Calculations on the (001) face of Nb$_3$NiSi$_3$ (C2/m, #12) (without spin polarization) with r2SCAN meta-GGA yield a γ$_{surf}$ of 2.00 J/m^2.
With r2SCAN meta-GGA, we obtain for VCr (Pm-3m) a maximum local magnetic moment of 1.69 μ_B, a magnetization of 0.33 T and a magnitude of the spin polarization at the Fermi level of 66 %.
Calculations on KFeH$_4$P$_4$O$_{14}$ (P-1, #2) with r2SCAN+rVV10 yield a B$_0$ of 41 GPa.
With HSE06 hybrid DFT, we obtain for ZnMnGe2O6 (R3) a net spin moment of 0.00 Bohr magnetons per atom.